HISS predicts that an H atom in an interstitial position near the boundary between orthorhombic Hf0.5Zr0.5O2(100) and amorphous SiO2 (4.1 Å into the orthorhombic Hf0.5Zr0.5O2 from interface 1, bonded to 1 O at charge +1, bonded to 1 Hf + 1 Zr at charge -1) (remark: one site in one model; a metastable level in HSE06; the H stays a proton, with its electrons on the stack's own atoms; the same calculation in HSE06 missed its lab check) has a thermodynamic transition level (+1/0) with respect to the valence band maximum of orthorhombic Hf0.5Zr0.5O2 of 5.93 eV and a thermodynamic transition level (0/-1) with respect to the valence band maximum of orthorhombic Hf0.5Zr0.5O2 of 3.20 eV.